DFT results

r2SCAN run on CoP (Pnma) finished: elastic stiffness coefficient c66 = 122 GPa